HSE06 gives the monoclinic LuSeO3F (010) surface (No. 11) (13.8 Å film) an ionization energy of 7.60 eV.